Compound, Symmetry, Case, Theory, Remark, "E_rel (q = -3, from the q = -4 geometry) [eV]", "E_rel (q = -4, from the q = -3 geometry) [eV]"
wurtzite AlN, P63mc, "N on Al's site, net spin 1 μB at charge -3 and 0 μB at charge -4, in a metastable form at charge -3", r2SCAN, an unsure charge correction; such values missed their lab check, 1.44, 1.11